PuZn3As3 (space group R-3) | r2SCAN | energy above the hull (EAH): 0.0 meV/atom | E_coh: 2.93 eV atom⁻¹ | density ρ: 7.24 g/cm3 | E_form (SOC): -0.593 eV atom⁻¹
Zr2SiAsTe2 (space group #115) | r2SCAN+rVV10 | absorptive part of the interband relative permittivity at 3 eV: 15 | absorptive part of the interband relative permittivity at 5 eV: 12
LaYIr2P2O2 (space group #99) | HSE06 | calculated band gap: 0.00 eV
ZrNb2Ru3 (space group #65) | r2SCAN | mean Bader basin volume V_Bader of Zr: 12.4 Å^3 | mean Bader basin volume V_Bader of Nb: 13.7 Å^3 | mean Bader basin volume V_Bader of Ru: 19.2 Å^3